Calculated properties

* Ba1 Co1 Fe1 P2 (I4̄m2), (100) face, film thickness 3.7 Å: hybrid DFT (HSE06) theoretical VBM–CBM gap 0.00 eV
* TiSi5C6 (R3), neutral Si vacancy (site 1 of 3), 48-atom cell: DFT-PBEsol total spin magnetic moment of the cell 2 μB, highest spin magnetic moment among all atomic sites 0.376 μB
* Al1 F1 O4 Se1 (P1̄), neutral Fᵢ center, 28-atom supercell: WC theoretical HOMO-LUMO gap 1.004 eV
* Mg1 Ni1 O3 (R3̄), (0001) face, film thickness 18.0 Å: r²SCAN+rVV10 surface energy σ 1.20 J m⁻²
* CdPbO3 (R-3): DFT-PBEsol (remark: without LO-TO splitting) maximum zone-center phonon frequency (no LO-TO splitting) 526 cm-1
* CaPS3 (R-3), sheet, 4 layers: r²SCAN+D3(BJ) electron effective mass m* 0.63 m₀
* Heusler TaCo₂Ga, (110) face, film thickness 6.2 Å: WC density of states within about 0.2 eV of the Fermi energy 0.829 states/eV per atom
* ScAlO₃ perovskite (Pnma), Se(Al) center, 1 in every 8 substituted: DD-PBE0 theoretical widest DOS gap near the Fermi level E_F 2.519 eV, theoretical HOMO-LUMO gap 2.519 eV, total spin magnetic moment of the cell 1 μB, highest spin magnetic moment among all atomic sites 0.317 μB
* In7 N1 P6 (Cm), As(P) center (site 3 of 3), 1 in every 12 substituted: r²SCAN+D3(BJ)-ATM theoretical HOMO-LUMO gap 0.079 eV
* Ag5 Cu4 (R3): DFT-PBEsol density of states within about 0.4 eV of the Fermi energy 0.284 states/eV per atom
* Ir1 Ru2 Sc3 (P4/mmm), neutral Va(Ru) center, 24-atom supercell: DFT (r2SCAN) mean outward NN displacement Δr around the defect 0.014 angstrom, max. displacement of host atoms 0.029 angstrom
* S1 Zr1 (P4/nmm), (100) face, film thickness 12.5 Å: hybrid DFT (HSE06) theoretical VBM–CBM gap 0.00 eV; vs lab value: bulk S1 Zr1 (NaCl type, Fm-3m): band gap = 0 eV (a metal, no gap)
* Mn2 Ni1 Pt6 (Fmmm), (001) face, film thickness 11.6 Å: DFT (r2SCAN) (remark: not the ground state; doubtful) workfunction 5.05 eV
* Cu2 In1 Lu2 (P4/mbm): AM05 (remark: doubtful: it includes the strain energy of another functional's geometry) ΔE_f -0.36 eV atom⁻¹
* Cd1 Cl1 O2 Sb1 (P2₁/m): DFT-PBEsol atomic volume 17.8 Å³/atom
* Pd2 Sc3 (R3̄), Hf(Sc) center (10-fold site), 1 in every 18 substituted: HSE12s density of states within about 0.4 eV of the Fermi energy 0.822 states/eV per atom